{"formula": "Br1 Cl1 Ge1", "sg": "P4mm, no. 99", "xc": "rev-vdW-DF2", "E_f [eV atom⁻¹]": -0.70}
{"formula": "potassium calcium bismuth iodide (KCaBiI6)", "sg": "P312, no. 149", "xc": "vdW-DF-cx", "E_f [eV atom⁻¹]": -1.00}
{"formula": "Ce-Ir compound Ce2Ir7", "sg": "R-3m, no. 166", "xc": "PBE", "E_f [eV atom⁻¹]": -0.53}
{"formula": "thallium chromium bromide (Tl2CrBr4)", "sg": "P4/mmm, no. 123", "xc": "r2SCAN", "E_f [eV atom⁻¹]": -0.98}
{"formula": "Mn3FeN", "sg": "P4/mmm", "xc": "r2SCAN", "E_f [eV atom⁻¹]": -0.24}
{"formula": "Bi1 Cl1 O2 Pd1", "sg": "I4mm, no. 107", "xc": "r2SCAN+rVV10", "E_f [eV atom⁻¹]": -0.95}
{"formula": "ilmenite-type CaPbO3", "sg": "R-3", "xc": "r2SCAN", "E_f [eV atom⁻¹]": -1.96}
{"formula": "cesium iron oxide (CsFe2O4)", "sg": "C2, no. 5", "xc": "r2SCAN+U", "E_f [eV atom⁻¹]": -1.48}
{"formula": "lanthanum iridium boride (LaIr5B4)", "sg": "P2/m, no. 10", "xc": "PBE", "E_f [eV atom⁻¹]": -0.35}
{"formula": "lead yttrium chloride (PbYCl5)", "sg": "Pna2_1, no. 33", "xc": "r2SCAN+rVV10", "E_f [eV atom⁻¹]": -2.15}
{"formula": "calcium gold antimonide (Ca2AuSb)", "sg": "Fm-3m, no. 225", "case": "spin-paired calculation", "xc": "r2SCAN+rVV10", "E_f [eV atom⁻¹]": -1.01}
{"formula": "lutetium scandium oxide (Lu3ScO6)", "sg": "R-3, no. 148", "xc": "r2SCAN", "E_f [eV atom⁻¹]": -3.86}
{"formula": "strontium calcium titanium nitride (SrCaTi2N4)", "sg": "P4/nmm, no. 129", "xc": "r2SCAN", "E_f [eV atom⁻¹]": -1.62}
{"formula": "Hg3Te2Br2", "sg": "C2", "xc": "optB86b-vdW", "E_f [eV atom⁻¹]": -0.28}
{"formula": "F1 I3 Th1", "sg": "C2/m, no. 12", "xc": "r2SCAN+rVV10", "E_f [eV atom⁻¹]": -2.16}
{"formula": "Ba2BiMnO6", "sg": "Fm-3m", "xc": "r2SCAN", "E_f [eV atom⁻¹]": -2.24}
{"formula": "Ca4FeSe5", "sg": "R-3m", "xc": "r2SCAN", "E_f [eV atom⁻¹]": -1.86}
{"formula": "potassium cadmium phosphide (KCd4P3)", "sg": "Amm2, no. 38", "xc": "r2SCAN", "E_f [eV atom⁻¹]": -0.26}
{"formula": "barium silver antimonide (BaAgSb)", "sg": "P6_3/mmc, no. 194", "xc": "r2SCAN+rVV10", "E_f [eV atom⁻¹]": -0.93}
{"formula": "lithium beryllium arsenide (LiBeAs)", "sg": "P4/nmm, no. 129", "xc": "HSEsol", "E_f [eV atom⁻¹]": -0.59}
{"formula": "CsNO3 (cesium nitrate)", "sg": "R3m, no. 160", "xc": "r2SCAN+rVV10", "E_f [eV atom⁻¹]": -1.12, "experimental value": "CsNO3 (II, P31): formation enthalpy = -1.024 eV/atom (298 K)"}
{"formula": "zirconium copper silicide (Zr3Cu4Si4)", "sg": "Immm, no. 71", "xc": "r2SCAN", "E_f [eV atom⁻¹]": -0.62}
{"formula": "magnesium cobalt fluoride (MgCoF6)", "sg": "P2_1/c, no. 14", "xc": "r2SCAN+U", "E_f [eV atom⁻¹]": -2.53}
{"formula": "barium tantalum molybdenum oxide (Ba2TaMoO6)", "sg": "P-6m2, no. 187", "xc": "r2SCAN", "E_f [eV atom⁻¹]": -2.92}